First-principles data

Within r2SCAN, Li_i^0 in Ba2Zr3O8 (C2/m, monoclinic) (26-site supercell) is found to have a maximum host-atom displacement of 0.229 Å.